{"compound": "amorphous In-Ga-Zn oxide (In:Ga:Zn = 1:3:2)", "system": "O atom (bonded to 3 Ga; 2.72 Å from the defect) at an O vacancy holding two H (charge 0; as two H on metals; the missing O was bonded to 2 Ga and 1 Zn; nearest metals Ga at 1.7 Å, Zn at 2.0 Å, Ga at 2.0 Å, Ga at 3.1 Å and In at 3.4 Å)", "method": "HSE06 on r2SCAN geometries", "remark": "such values missed their lab check; a learned potential made the glass", "C_Q(¹⁷O) [MHz]": 5.81}
{"compound": "am-InGaZnO4", "system": "O atom (bonded to 1 In and 2 Ga; 2.77 Å from the defect) at an O vacancy (charge 0; the missing O was bonded to 3 In and 1 Ga; nearest metals In at 1.7 Å, In at 2.2 Å, Ga at 2.2 Å, In at 2.3 Å and Ga at 3.5 Å)", "method": "LAK on r2SCAN geometries", "remark": "such values missed their lab check; a learned potential made the glass; it may ionize in a larger cell; the sign means little, as η is near 1", "C_Q(¹⁷O) [MHz]": -4.12}
{"compound": "amorphous indium gallium zinc oxide with an atomic ratio of In:Ga:Zn = 2:2:1", "system": "O atom (bonded to 1 In, 1 Ga and 2 Zn at 1.87 to 2.36 Å), pristine structure from quench run 7", "method": "r2SCAN", "remark": "such values missed their lab check; a learned potential made the glass", "C_Q(¹⁷O) [MHz]": 2.07, "η (EFG)": 0.65}
{"compound": "amorphous Ga-Zn-O with Ga:Zn = 2:1", "system": "O atom (bonded to 2 Ga and 1 Zn; 2.73 Å from the defect) at interstitial H (charge -1; as a hydroxyl; nearest metals Ga at 2.4 Å, Zn at 2.4 Å, Ga at 2.7 Å, Ga at 2.9 Å and Ga at 2.9 Å)", "method": "r2SCAN", "remark": "such values missed their lab check; a learned potential made the glass; metals trap two of the electrons, and in HSE06 such forms are almost never as stable as charge +1; includes a lasting rearrangement of the glass", "C_Q(¹⁷O) [MHz]": 5.10, "η (EFG)": 0.09}
{"compound": "amorphous indium gallium zinc oxide with an atomic ratio of In:Ga:Zn = 10:1:1", "system": "O atom (bonded to 4 In at 2.07 to 2.33 Å) (the lower in coupling of 2 such), pristine structure from quench run 3", "method": "r2SCAN with semicore states", "remark": "such values missed their lab check; a learned potential made the glass", "C_Q(¹⁷O) [MHz]": -3.07}
{"compound": "amorphous indium gallium zinc oxide with an atomic ratio of In:Ga:Zn = 1:2:1", "system": "O atom (bonded to 3 Ga; 3.35 Å from the defect) at interstitial H (charge +1; as a hydroxyl; nearest metals In at 2.5 Å, Ga at 2.5 Å, In at 2.6 Å, Ga at 3.0 Å and Ga at 3.0 Å)", "method": "LAK on r2SCAN geometries", "remark": "such values missed their lab check; a learned potential made the glass; includes a lasting rearrangement of the glass", "C_Q(¹⁷O) [MHz]": 5.04}
{"compound": "amorphous indium gallium zinc oxide with an atomic ratio of In:Ga:Zn = 4:1:1", "system": "O atom (bonded to 2 In and 1 Ga; 3.71 Å from the defect) at an O vacancy holding two H (charge +2; as one H on metal and a hydroxyl; the missing O was bonded to 3 In and 1 Zn; nearest metals Zn at 1.9 Å, In at 2.1 Å, In at 2.2 Å, In at 2.4 Å and In at 3.6 Å)", "method": "HSE06 on r2SCAN geometries", "remark": "such values missed their lab check; a learned potential made the glass", "C_Q(¹⁷O) [MHz]": 5.18}
{"compound": "amorphous In-Ga-O with In:Ga = 1:5", "system": "O atom (neighbours Ga at 1.82 Å (which has 4 O), Ga at 1.93 Å (6 O), Ga at 1.98 Å (4 O); 2.76 Å from the defect) at interstitial H (charge -1; as H on metal; nearest metals Ga at 1.7 Å, In at 2.0 Å, Ga at 3.1 Å, Ga at 3.2 Å and Ga at 3.2 Å)", "method": "HSE06 on r2SCAN geometries", "remark": "such values missed their lab check; a learned potential made the glass; usually not the lowest form at this charge; includes a lasting rearrangement of the glass", "C_Q(¹⁷O) [MHz]": 4.99, "η (EFG)": 0.32}
{"compound": "amorphous In-Zn oxide (In:Zn = 1:3)", "system": "O atom (bonded to 1 In and 3 Zn; 3.58 Å from the defect) at an O vacancy (charge +2; the missing O was bonded to 4 Zn; nearest metals Zn at 2.4 Å, Zn at 2.5 Å, Zn at 2.5 Å, Zn at 2.6 Å and Zn at 2.8 Å)", "method": "LAK on r2SCAN geometries", "remark": "such values missed their lab check; a learned potential made the glass", "C_Q(¹⁷O) [MHz]": 2.88}
{"compound": "amorphous In-Zn-O with In:Zn = 1:5", "system": "O atom (bonded to 2 In and 1 Zn; 3.14 Å from the defect) at an O vacancy holding two H (charge +2; as one H on metal and a hydroxyl; the missing O was bonded to 3 In; nearest metals In at 2.1 Å, In at 2.2 Å, In at 2.9 Å, Zn at 3.5 Å and In at 3.6 Å)", "method": "LAK on r2SCAN geometries", "remark": "such values missed their lab check; a learned potential made the glass", "C_Q(¹⁷O) [MHz]": 4.85}
{"compound": "amorphous In-Ga-Zn oxide (In:Ga:Zn = 5:1:6)", "system": "O atom (neighbours Ga at 1.86 Å (which has 4 O), Zn at 1.96 Å (4 O), In at 2.15 Å (5 O), Zn at 2.29 Å (4 O); 2.83 Å from the defect) at an O vacancy (charge +2; the missing O was bonded to 1 In, 1 Ga and 2 Zn; nearest metals In at 2.2 Å, Zn at 2.6 Å, Zn at 2.8 Å, Ga at 2.9 Å and Zn at 3.0 Å)", "method": "r2SCAN", "remark": "such values missed their lab check; a learned potential made the glass; the structure isn't a minimum in HSE06", "C_Q(¹⁷O) [MHz]": 4.56, "η (EFG)": 0.74}
{"compound": "amorphous indium gallium zinc oxide with an atomic ratio of In:Ga:Zn = 5:1:3", "system": "O atom (bonded to 2 In and 1 Ga at 1.84 to 2.11 Å), pristine structure from quench run 4", "method": "r2SCAN", "remark": "such values missed their lab check; a learned potential made the glass", "C_Q(¹⁷O) [MHz]": 4.46, "η (EFG)": 0.56}
{"compound": "amorphous In-Ga-O with In:Ga = 1:1", "system": "O atom (bonded to 1 In and 2 Ga; 3.02 Å from the defect) at an O vacancy holding one H (charge +1; as H on metal; the missing O was bonded to 1 In and 2 Ga; nearest metals Ga at 1.8 Å, In at 2.0 Å, Ga at 2.7 Å, Ga at 3.0 Å and In at 3.2 Å)", "method": "LAK on r2SCAN geometries", "remark": "such values missed their lab check; a learned potential made the glass; the sign means little, as η is near 1", "C_Q(¹⁷O) [MHz]": 3.37}
{"compound": "am-In2O3", "system": "O atom (bonded to 4 In; 3.86 Å from the defect) at interstitial H (charge -1; as a hydroxyl; nearest metals In at 2.6 Å, In at 2.6 Å, In at 2.8 Å, In at 2.9 Å and In at 3.0 Å)", "method": "r2SCAN", "remark": "such values missed their lab check; a learned potential made the glass; it may ionize in a larger cell; metals trap two of the electrons, and in HSE06 such forms are almost never as stable as charge +1; includes a lasting rearrangement of the glass; the sign means little, as η is near 1", "C_Q(¹⁷O) [MHz]": -1.94, "η (EFG)": 0.96}
{"compound": "amorphous indium gallium zinc oxide with an atomic ratio of In:Ga:Zn = 2:1:1", "system": "O atom (bonded to 2 In and 1 Ga at 1.90 to 2.11 Å), pristine structure from quench run 5", "method": "r2SCAN with semicore states", "remark": "such values missed their lab check; a learned potential made the glass", "C_Q(¹⁷O) [MHz]": 4.73}
{"compound": "amorphous indium gallium zinc oxide with an atomic ratio of In:Ga:Zn = 2:1:3", "system": "O atom (bonded to 1 In and 3 Zn at 1.97 to 2.18 Å), pristine structure from quench run 1", "method": "r2SCAN with semicore states", "remark": "such values missed their lab check; a learned potential made the glass", "C_Q(¹⁷O) [MHz]": -2.16}